Simulation summary

compound & space group & case & method & remark & result \\
\hline
cubic InP & F4̄3m & interstitial Li at the P core of the 60° perfect dislocation, Burgers vector 1/2⟨110⟩, line along ⟨110⟩, glide plane (111), core structure: glide set, with a 5/7 ring and a single period, one defect per 16.7 Å of line & HSE06 on r2SCAN geometries & not checked against measurements & most stable charge state (at the core, Fermi level 63% of the way up the gap) 1 e; most stable charge state (in the bulk, Fermi level 63% of the way up the gap) 1 e \\
an extra Mg atom in amorphous Y2O3 & - & Fermi level at mid-gap & DD-PBE0 on r2SCAN geometries & not checked against measurements; a learned potential made the glass & most stable charge state 2 e \\
hexagonal SiC & P6₃mc & Ga substituting for Si at the Si core of an intrinsic (vacancy-type) Frank partial, 4H, 1/4[0001] Burgers vector, ⟨11-20⟩ line, (0001) fault, lowest core configuration found, one defect per 12.3 Å of dislocation line & HSE06 on r2SCAN geometries & not checked against measurements & most stable charge state (at the core, Fermi level at mid-gap) 0.00 e; most stable charge state (in the bulk, Fermi level at mid-gap) -1 e; transition level above the bulk valence band (+1/0, at the core) 1.38 eV; transition level above the bulk valence band (0/-1, at the core) 1.95 eV; transition level above the bulk valence band (0/-1, in the bulk) 0.18 eV \\
an extra Ti atom in amorphous Al3O3N & - & Fermi level at mid-gap & PBEsol on r2SCAN geometries & not checked against measurements; a learned potential made the glass & most stable charge state 4 e \\